DFT results

With r²SCAN+rVV10, we obtain for monoclinic C<sub>5</sub>H<sub>12</sub>GaN (P2<sub>1</sub>/c, #14) a quadrupole coupling size (Ga) of 58.4 MHz and a highest NQR line (Ga) of 31.4 MHz.
With r²SCAN, we obtain for trigonal Ba<sub>3</sub>La<sub>2</sub>Ti<sub>2</sub>Nb<sub>2</sub>O<sub>15</sub> (P-3m1, #164) a quadrupole coupling size (Ti) of 4.62 MHz, a highest NQR line (Ti) of 0.990 MHz, a field gradient Vzz (Nb) of 8.91 ×10²¹ V/m², a field gradient's asymmetry (Nb) of 0.00, a quadrupole coupling size (Nb) of 69.0 MHz and a highest NQR line (Nb) of 11.5 MHz.
With r²SCAN+rVV10, we obtain for rhombohedral CsHgIn<sub>2</sub>Br<sub>8</sub> (R-3, #148) a quadrupole coupling size (In) of 8.08 MHz and a highest NQR line (In) of 1.34 MHz.
With r²SCAN+U+rVV10, we obtain for monoclinic MnIBr<sub>4</sub> (C2/c, #15) a quadrupole coupling size (I) of 2392 MHz and a highest NQR line (I) of 717 MHz.
With r²SCAN, we obtain for monoclinic Li<sub>2</sub>Sc<sub>2</sub>NpS<sub>6</sub> (C2/m, #12) a quadrupole coupling size (Sc) of 4.95 MHz and a highest NQR line (Sc) of 1.05 MHz.
With r²SCAN, we obtain for orthorhombic LaGa<sub>3</sub>Ge (Cmcm, #63) a quadrupole coupling size (Ge) of 21.8 MHz and a highest NQR line (Ge) of 3.45 MHz.
Calculations on orthorhombic Eu<sub>2</sub>BiVO<sub>6</sub> (Cmc2<sub>1</sub>, #36) with r²SCAN yield a quadrupole coupling size (Bi) of 276 MHz, a highest NQR line (Bi) of 45.7 MHz, a field gradient Vzz (V) of -3.47 ×10²¹ V/m², a field gradient's asymmetry (V) of 0.74, a quadrupole coupling size (V) of 4.36 MHz and a highest NQR line (V) of 0.880 MHz.
Calculations on tetragonal ScMgNi (I4mm, #107) with r²SCAN yield a quadrupole coupling size (Mg) of 0.573 MHz, a highest NQR line (Mg) of 0.172 MHz, a field gradient Vzz (Ni) of 0.14 ×10²¹ V/m², a field gradient's asymmetry (Ni) of 0.00, a quadrupole coupling size (Ni) of 0.548 MHz and a highest NQR line (Ni) of 0.274 MHz.
Calculations on trigonal BaPdCr<sub>2</sub>O<sub>8</sub> (P-3, #147) with r²SCAN yield a quadrupole coupling size (Cr) of 8.34 MHz and a highest NQR line (Cr) of 4.17 MHz.
With r²SCAN, we obtain for rhombohedral CaSc(BO<sub>3</sub>)<sub>2</sub> (R-3, #148) a quadrupole coupling size (Sc) of 8.50 MHz, a highest NQR line (Sc) of 1.82 MHz, a field gradient Vzz (B) of 2.75 ×10²¹ V/m², a field gradient's asymmetry (B) of 0.00, a quadrupole coupling size (B) of 2.70 MHz and a highest NQR line (B) of 1.35 MHz.
With r²SCAN, we obtain for tetragonal Mo<sub>2</sub>NiB<sub>2</sub> a quadrupole coupling size (Ni) of 8.08 MHz, a highest NQR line (Ni) of 4.04 MHz, a field gradient Vzz (B) of -0.36 ×10²¹ V/m², a field gradient's asymmetry (B) of 0.24, a quadrupole coupling size (B) of 0.350 MHz and a highest NQR line (B) of 0.177 MHz.
Calculations on monoclinic CeNbO<sub>4</sub>I (C2/m, #12) with r²SCAN yield a quadrupole coupling size (I) of 923 MHz and a highest NQR line (I) of 268 MHz.
With r²SCAN, we obtain for Zr2Ir2In (P4/mbm) a quadrupole coupling size (In) of 124 MHz and a highest NQR line (In) of 20.7 MHz.
Calculations on rhombohedral Rb<sub>2</sub>Nb<sub>6</sub>VCl<sub>18</sub> (R-3, #148) with r²SCAN+U yield a quadrupole coupling size (Nb) of 56.2 MHz, a highest NQR line (Nb) of 9.37 MHz, a field gradient Vzz (V) of -0.16 ×10²¹ V/m², a field gradient's asymmetry (V) of 0.00, a quadrupole coupling size (V) of 0.201 MHz and a highest NQR line (V) of 0.043 MHz.
With r²SCAN, we obtain for cubic Ba<sub>2</sub>EuCmO<sub>6</sub> (Fm-3m, #225) a quadrupole coupling size (O) of 2.59 MHz and a highest NQR line (O) of 0.777 MHz.
Calculations on rhombohedral LaIn<sub>2</sub>GaBr<sub>6</sub> (R3, #146) with r²SCAN+rVV10 yield a quadrupole coupling size (Ga) of 5.61 MHz and a highest NQR line (Ga) of 2.80 MHz.